DFT results

* MoCl2* dissociation to MoCl* + Cl* at the (321) surface of molybdenum: harmonic transition-state theory on r²SCAN+rVV10//rev-vdW-DF2 (remark: the same calculation in rev-vdW-DF2 missed its lab check on barriers) log10 of the forward rate constant in s⁻¹ (200 °C) 11.7, log10 of the forward rate constant in s⁻¹ (300 °C) 11.9, log10 of the forward rate constant in s⁻¹ (400 °C) 12.1, log10 of the backward rate constant in s⁻¹ (300 °C, per site at unit coverages) 8.0
* gas-phase dissociative attachment (e + TeCl(NCO) → NCO + TeCl⁻): PBE0-D3(BJ)//ωB97X-D3(BJ) (remark: not checked against measurements) thermochemical threshold energy at 0 K 0.23 eV
* product complex for the gas-phase ligand-exchange reaction TiF4 + AlH3 → TiHF3 + AlH2F, total electron spin 0: ωB97X-D3(BJ) Ti-F distance (bond that the reaction breaks) 2.02 Å, Ti-F Mayer bond order (bond that the reaction breaks) 0.38, Al-H distance (bond that the reaction breaks) 3.78 Å, Al-H Mayer bond order (bond that the reaction breaks) 0.00, Ti-H distance (bond that the reaction forms) 1.65 Å, Ti-H Mayer bond order (bond that the reaction forms) 0.98
* second intermediate in the aqueous cleavage of the Si-Si bond of Si(SiH3)2(OH)-SiH3 (a cluster model of silicon) by HO2⁻ (keeping its O-O bond), 3 further explicit waters, etchant at 1 mol/L, associative path; at this point: with the bond broken and a new group on the center: ωB97M-V/SMD//B3LYP-D4 intrinsic atomic orbital charge on the central Si 1.01 e, intrinsic atomic orbital charge on the leaving Si -0.25 e
* hydrogenated amorphous SiC with 42 atomic percent hydrogen (simulated as Si40C44H60), reaction Si-CH3 + H2O → Si-OH + CH4 of one molecule with one Si-CH3 bond, at one 1.88 Å bond picked for a low transition state, with the attacked Si bonded to 2 C and 2 Si, and the leaving C to 3 H and 1 Si at angles of 108°, 109° and 114° to the bond, with the molecule beside it, before it reacts: r²SCAN+rVV10 (remark: the glass is a bond-switching model) Bader charge of the attacked Si 1.69 e, Bader charge of the leaving C -0.72 e, Bader charge of the molecule's O -1.25 e, Bader charge of the transferred H 0.62 e
* gas-phase ion-pair formation e⁻ + InMe3(py) → InMe2(py)⁺ + CH3⁻ + e⁻, py: pyridine: r²SCAN-D4//ωB97X-D3(BJ) (remark: not checked against measurements) thermochemical threshold energy at 0 K 7.46 eV
* RuF3 adsorbed on Al-terminated RuAl(100): detailed balance with unit sticking on r²SCAN+rVV10//rev-vdW-DF2 (remark: the same calculation in rev-vdW-DF2 missed its lab check on binding energies; some starts fell apart, so it may be short-lived) log10 of the desorption rate constant in s⁻¹ (200 °C) -47.1, log10 of the desorption rate constant in s⁻¹ (300 °C) -35.5, log10 of the desorption rate constant in s⁻¹ (400 °C) -27.5
* TaMoN in P4/nmm, geometry optimized at the r²SCAN level: LAK (remark: the lattice has imaginary phonons at 295 K in one or more functionals) ballistic conductance per area (across the (001) plane) 0.195 ×10¹⁵ S/m², ballistic conductance per area (across the (100) plane) 0.729 ×10¹⁵ S/m², ballistic conductance per area (across the (110) plane) 0.640 ×10¹⁵ S/m², ballistic conductance per area (across the (101) plane) 0.680 ×10¹⁵ S/m², ballistic conductance per area (across the (111) plane) 0.622 ×10¹⁵ S/m²
* clean (110) surface of tungsten, reaction [C2H6N]* + AlMe3 → Me* + [C2H6N]AlMe2 (AlMe3 = trimethylaluminium) at a full inhibitor layer of bis(dimethylamino)dimethylsilane (bound by SiMe2(NMe2)2 → SiC4H12N* + C2H6N*; 1.3 per nm²), 1.48 nm² of surface per supercell: optB88-vdW//r²SCAN+rVV10 (remark: not checked against measurements) reaction energy (from the separated reactants to the separated products) 0.20 eV
* bare rutile SnO2(110), reaction HfCl4 → HfCl3* + Cl* (dissociative adsorption), slab model with a 1.29 nm² lateral cell: rev-vdW-DF2//r²SCAN+rVV10 (remark: not checked against measurements; sensitive to the slab's thickness) adsorption energy before reaction (negative if bound) -2.66 eV, reaction energy (from the separated reactants to the product) -3.48 eV
* [TiO(C2O4)(OH)2]²⁻ dianion in the aqueous phase, distorted square pyramidal, singlet, ligand bound by 2 carboxyl O; ligand, in any protonation state: oxalate: ωB97M-V/SMD//B3LYP-D4 with no outer waters lowest Wiberg bond order from Ti to the ligand's carboxyl O 0.36, highest Wiberg bond order from Ti to the ligand's carboxyl O 0.37, Wiberg bond order from Ti to oxo 1.77, lowest Wiberg bond order from Ti to hydroxide 0.71, highest Wiberg bond order from Ti to hydroxide 0.77
* ordered Hf0.5Zr0.5O2 in Cmmm, Sb_Hf: DD-RSH-CAM (remark: this method missed its lab check) highest stable charge 1 e, lowest stable charge -1 e
* vacancy of oxygen at the 180-degree domain wall on (010) in polar orthorhombic (Pca21) Hf0.5Zr0.5O2, X_2^- mode changes sign across the DW, polar layers unshifted (locally Pbca), [001] layered cation ordering, q = +2, O_4c site at (0.25, 0.25, 0.25) in the nonpolar reference cell, 1 defect/53 Å² of DW, DW motion by O shifts across the cation plane: r²SCAN+rVV10 (remark: not checked against measurements) barrier for the same area of wall without the defect 0.743 eV
* a shorted capacitor of wurtzite Al0.67Sc0.33N (0001) between Al(111) electrodes, 8 cation planes thick, ordered alloy with zigzag chains of the rarer cation, fcc Al strained to fit the film, abrupt single-domain model, with 1/3 H added for each outermost cation at its top interface: LDA on r²SCAN+rVV10 geometries (remark: not checked against measurements; an electrode reconstructed; such voltages were far off in lab checks, mostly with the wrong sign) built-in voltage (top electron barrier minus bottom, at zero displacement field) -0.04 V
* wurtzite GaN in P63mc, interstitial N next to interstitial N, in its lowest form at each charge: DFT-r2SCAN (remark: not checked against measurements) lowest principal value of the elastic dipole (positive if it expands the crystal) (charge +1, Fermi level at the valence band top) 9.1 eV, middle principal value of the elastic dipole (positive if it expands the crystal) (charge +1, Fermi level at the valence band top) 19.9 eV, highest principal value of the elastic dipole (positive if it expands the crystal) (charge +1, Fermi level at the valence band top) 44.4 eV
* gaseous Cr(CO)5, name: pentacarbonylchromium: ωB97M-V//ωB97X-D3(BJ) (remark: a ground state's spin is unsure) change in the cation's energy on relaxing from the neutral's geometry -0.43 eV
* Al2O3 film on the Al0.25Ga0.75N(0001) substrate, O atom (bonded to 3 Al at 1.76 to 1.86 Å; 2.9 Å from the defect's centre; 1.3 Å into the amorphous Al2O3 from the interface at the N face (000-1) of Al0.25Ga0.75N) at an O vacancy (charge 0; 3.9 Å into the amorphous Al2O3 from the interface at the N face (000-1) of Al0.25Ga0.75N) in a stack: PBEsol ΔSCF on HSE06 geometries (remark: atoms' shifts narrowly missed their lab check; one small model of the interface; the glass has partly ordered) core-level O 1s binding-energy shift (relative to the same atom without the defect) -0.30 eV, initial-state part of the O 1s shift (relative to the same atom without the defect) -0.09 eV, final-state (screening) part of the O 1s shift (relative to the same atom without the defect) -0.21 eV
* TiN(100) + 22.4 O/nm² (adsorbed on the bare surface), reaction H2O(g) → O(surface) + H2(g), periodic surface cell, 0.71 nm² in area: RPBE//r²SCAN+rVV10 (remark: not checked against measurements; a rebuilt layer, which a real surface needn't reach; the slab may be too thin) mean reaction energy (from zero up to this coverage) -0.21 eV
* (010)-oriented β-Ga2O3 with a hydroxylated surface, 5.8 terminal and 5.8 bridge-bonded OH per nm², reaction O-H* + SnI4 → O-SnI3* + HI (first ligand exchange), slab model with a 1.37 nm² lateral cell: transition-state theory on rev-vdW-DF2//r²SCAN+rVV10 (remark: r2SCAN+rVV10 missed its lab check on barriers; a higher saddle may lie on the way; the products lie above the transition state) log10 of the rate of crossing the barrier in s⁻¹ (from the gas at 1 Torr, per free site, 200 °C) 2.7, log10 of the rate of crossing the barrier in s⁻¹ (from the gas at 1 Torr, per free site, 300 °C) 2.1, log10 of the rate of crossing the barrier in s⁻¹ (from the gas at 1 Torr, per free site, 400 °C) 1.8, log10 of the rate constant of crossing the barrier in s⁻¹ (from an intermediate, 100 °C) 3.2, log10 of the rate constant of crossing the barrier in s⁻¹ (from an intermediate, 200 °C) 5.3, log10 of the rate constant of crossing the barrier in s⁻¹ (from an intermediate, 300 °C) 6.7
* bare Ru(0001) against amorphous Si3N4 having 4.3 NH2 and 4.3 NH sites per nm², initial uptake of bis(ethylcyclopentadienyl)ruthenium after the inhibitor C6H6 (100 Pa; a full layer wherever it stays), 10 Pa precursor partial pressure: transition-state theory on optB88-vdW//r²SCAN+rVV10 (no better than guessing on published processes) (remark: r2SCAN+rVV10 missed its lab check on sticking probabilities; first steps on ideal surfaces, not a film's selectivity; one patch of a glass that a learned potential made; the slab has a lower form; this approach missed its lab check on selectivity; uptake on Ru(0001) is rough; uptake on Si3N4 is rough) log10 of the uptake rate on Ru(0001) over that on Si3N4 (150 °C) 9.5
* clean C54-TiSi2(001), C atom (bonded to 3 H and Si; one of 4 alike) of intact adsorbed SiMe3(NHSiMe3), coverage = 0.64/nm2: r²SCAN ΔSCF on r²SCAN+rVV10 geometries (remark: its lab check passed, but had no case like this; the thin slab distorts; the surface is metastable, as it has a lower form; a bond of the surface opens; the hole is probably overscreened in this small cell) core-level C 1s binding energy (from the Fermi level, calibrated to one measured line) 284.97 eV
* gas-phase reaction CH2I2 → CHI2 + H: r²SCAN-D4//PBE0-D3(BJ) bond dissociation enthalpy at 298 K 380.6 kJ/mol
* LaPd2In in P63/mmc, geometry optimized at the r²SCAN level: LAK + Boltzmann transport with a constant mean free path (remark: not checked against measurements) transverse orbital magnetoresistance Δρ/ρ (averaged over three axes, with field times mean free path at 100 T nm) 2.4 %, transverse orbital magnetoresistance Δρ/ρ (averaged over three axes, with field times mean free path at 1000 T nm) 43 %, longitudinal orbital magnetoresistance Δρ/ρ (averaged over three axes, with field times mean free path at 100 T nm) 1.4 %, longitudinal orbital magnetoresistance Δρ/ρ (averaged over three axes, with field times mean free path at 1000 T nm) 17 %
* non-crystalline SiCN hydrogenated to 39 at.% H (cell formula Si36N22C28H54), reaction Si-H + CH3OH → Si-OCH3 + H2 of one molecule with one Si-H bond, one typical bond, r(Si–H) = 1.5 Å, CN(attacked Si) = 1 H + 1 N + 2 C, CN(leaving H) = 1 Si: r²SCAN+rVV10 (remark: this method missed its lab check on reaction energies; the glass is a bond-switching model) reaction energy (from the free gas and the empty glass, with the by-product removed to the gas, negative if favourable) -1.13 eV
* wurtzite AlN in P63mc, Ge on Al's site next to a vacancy of Al, charge -2, atom: N with 3 Al at 1.79 Å, 2.1 Å from the defect: DFT-r2SCAN Bader charge of N (ground state) -2.34 e, change in the Bader charge of N (from the perfect crystal) 0.07 e
* an intermediate of the gas-phase ligand exchange TaBr5 + Al(CH3)3 → Ta(CH3)Br4 + Al(CH3)2Br, singlet, with both the old and the new bonds: PBE0-D3(BJ)//ωB97X-D3(BJ) (remark: not checked against measurements) enthalpy at 298 K relative to the separated reactants -77.7 kJ/mol
* Al3V in I4/mmm, chlorine displaced off-center from the aluminum lattice site, Al 4d site, D0_22 structure: DFT-r2SCAN (remark: not checked against measurements; it's magnetic in only some functionals) formation energy relative to that of Cl's most stable site (extreme Al-rich limit, where a native defect costs no energy) 2.55 eV, formation energy relative to that of Cl's most stable site (extreme V-rich limit, where a native defect costs no energy) 0.20 eV, formation energy relative to that of Cl's most stable site (chemical potentials midway between their two extremes) 0.95 eV
* initially bare Al(110), after adsorbing 2.2 H per nm², 0.90 nm² cell: r²SCAN+rVV10 mean Bader charge (added H bonded to 1 Al) -0.70 e, mean H-Al bond length (added H bonded to 1 Al) 1.593 Å
* an extra In atom in amorphous Ti42C17N41, relaxed from the largest voids, mean over sites: PBEsol on r²SCAN geometries (remark: not checked against measurements; a learned potential made the glass) solution energy (against bulk In) 0.94 eV
* H at an interstitial site in amorphous In-Ga-Zn oxide (In:Ga:Zn = 10:1:1 at. ratio), 177-atom supercell, sample 4: DFT-r2SCAN (remark: a learned potential made the glass; not checked against measurements; the RPA puts such levels lower in energy) transition level below conduction band (+1/-1, between each charge's most stable site, counting only the hydride at -1) -1.31 eV, transition level below conduction band (+1/-1, between each charge's most stable site) -1.05 eV
* parallel InSe homobilayer undergoing a sliding-induced stacking transition from AbbA BccB to AbbA CaaC, biaxial strain of -4%, stacking sequence read from the bottom up, capital letters denote anions: HSE06-D3(BJ) on r²SCAN+rVV10 geometries (remark: not checked against measurements) change in the electrostatic potential step (vacuum above minus below) 16.5 mV, switchable 2D polarization (half the magnitude of the change in the vertical dipole per area) 0.073 pC/m
* a-In-Zn-O (cation ratio In:Zn = 2:1), Zn atom (bonded to 4 O; 3.02 Å from the defect) at an O vacancy holding two H (charge 0; as two H on metals; the missing O was bonded to 2 In and 2 Zn; nearest metals In at 2.1 Å, Zn at 2.2 Å, Zn at 2.3 Å, In at 2.3 Å and Zn at 3.3 Å): LAK on r²SCAN geometries (remark: such values missed their lab check; a learned potential made the glass; the sign means little, as η is near 1) quadrupole coupling C_Q of ⁶⁷Zn -21.1 MHz